DFT results

Within r2SCAN+rVV10, Si5H4 [Imma] (remark: or more) is found to have a maximum directional electron effective mass of 50 m₀ and a hole effective mass in the heaviest direction of 50 m₀.
BiSbCl2 [C2/m] was studied in optB86b-vdW, where its E_f equals -0.74 eV atom⁻¹.
Pb2SnClF5 [Cm] was studied in r2SCAN+rVV10, where its V/N equals 17.3 Å3/atom.
NaSb(PO4)2 [C2/m] was studied in r2SCAN meta-GGA, where its ρ_calc equals 3.61 g/cm^3, its decomposition energy ΔEd (compound minus competing phases) equals 9 meV/atom and its cohesive energy equals 4.89 eV atom⁻¹.
Sn(NH2)2 [Cmc21] was studied in r2SCAN+rVV10, where its V/N equals 10.5 Å3/atom.
Ca2ScNbO6 [P21/c] was studied in G0W0 with spin-orbit coupling, where its calculated energy band gap equals 5.42 eV.
AgCaCl3 [Cmcm] was studied in r2SCAN meta-GGA, where its E_f equals -1.86 eV atom⁻¹.
Ag2GeS3 [Cmc21] was studied in r2SCAN+rVV10, where its ρ_calc equals 4.85 g/cm^3, its decomposition energy ΔEd (compound minus competing phases) equals 7 meV/atom and its cohesive energy equals 3.55 eV atom⁻¹. As measured, Ag2GeS3 (Cmc21) has a density of 4.828 g/cm³ (orthorhombic, calculated from lattice parameters, X-ray).
Ba2AsCl [C2/c] was studied in r2SCAN+rVV10, where its V/N equals 35.9 Å3/atom.
Li4MgSb2 [R3m] was studied in r2SCAN meta-GGA, where its ρ_calc equals 3.42 g/cm^3 and its cohesive energy equals 2.59 eV atom⁻¹.
Within a learned potential, Reuss's bound at 300 K, on a structure that the potential relaxed and DFT didn't, MgIr2Zn [Fm-3m] is found to have a Reuss bulk modulus at 300 K from a machine-learning interatomic potential of 177.5 GPa.
C14 YOs2 was studied in r2SCAN meta-GGA, where its ρ_calc equals 14.54 g/cm^3, its decomposition energy ΔEd (compound minus competing phases) equals -212 meV/atom, its cohesive energy equals 7.12 eV atom⁻¹ and its total density of states (TDOS) at EF equals 1.00 per eV per atom.
CdS [P3m1] was studied in HSE06+D3, where its E_f equals -0.71 eV atom⁻¹. Experimentally, CdS (α, wurtzite, P63mc) has a formation enthalpy of -34.5 kcal/mol (298 K).
LiPd7 [Fm-3m] was studied in r2SCAN meta-GGA, where its V/N equals 14.6 Å3/atom.
Within r2SCAN, of the electrons alone, at long wavelengths, La2NSeF [I-4m2] is found to have a refractive index n of 2.515 and a double refraction of 0.071.
Within a learned potential, harmonic, on a structure that the potential relaxed and DFT didn't, Re2O5 [P6/mmm] is found to have a wavenumber of the lowest-lying q = 0 optical phonon computed with an ML potential (negative for an unstable mode) of 36 cm⁻¹, a highest Γ-point phonon frequency without LO-TO splitting (machine-learning potential) of 777 cm⁻¹, a lowest cell-doubling zone-boundary phonon frequency (MLIP, imaginary modes shown as negative) of -96 cm⁻¹, a largest imaginary phonon frequency from a machine-learning potential (given as negative, 0 if none) of -96 cm⁻¹ and a MLIP maximum phonon frequency of 834 cm⁻¹.